compound & space group & case & theory & density of states within about 0.4 eV of the Fermi level [states/eV per atom] \\
\hline
PdPtSb2 & P-3m1 & neutral H at an interstitial site (H_i), 36-atom host supercell & PBEsol & 0.485 \\